[r2SCAN meta-GGA] amorphous oxide of In and Ga in the atomic ratio 2:1, Ga atom (with a share of the trapped electrons; neighbours O at 1.86, 1.90, 2.04 and 2.17 Å; nearest metal In at 2.71 Å; 1.86 Å from the defect) at an O vacancy with one H 2.8 Å away (charge -1; as H on metal; the missing O was bonded to 2 In and 2 Ga; the metals nearest to the vacant site are In at 1.8 Å, Ga at 1.9 Å, In at 2.2 Å, Ga at 2.5 Å and Ga at 3.6 Å) (remark: not checked against measurements; a learned potential made the glass; metals trap two of the electrons, and in HSE06 such forms are almost never as stable as charge +1; includes a lasting rearrangement of the glass; without the cell's charged background, about 0.2 eV higher per unit of positive charge; with the core hole its sign may differ): initial-state Ga 1s core-level shift (CLS) from the mean Ga binding energy in the defect-free film = 0.07 eV, initial-state gallium 1s core-electron binding energy minus that of the same atom without the defect = 0.27 eV
[r2SCAN meta-GGA] amorphous oxide with a metal composition of In:Ga:Zn = 4:1:1, Ga atom (with a share of the trapped electrons; neighbours O at 1.94, 1.95, 1.97 and 2.19 Å; nearest metal In at 2.81 Å; 1.69 Å from the defect) at an O vacancy with one H 2.6 Å away (charge -1; as H on metal; the missing O was bonded to 3 In and 1 Zn; the metals nearest to the vacant site are Ga at 1.7 Å, In at 1.7 Å, In at 2.5 Å, In at 2.9 Å and Zn at 3.2 Å) (remark: not checked against measurements; a learned potential made the glass; metals trap two of the electrons, and in HSE06 such forms are almost never as stable as charge +1; without the cell's charged background, about 0.2 eV higher per unit of positive charge; with the core hole its sign may differ): initial-state Ga 1s core-level shift (CLS) from the mean Ga binding energy in the defect-free film = 0.21 eV, initial-state gallium 1s core-electron binding energy minus that of the same atom without the defect = 0.23 eV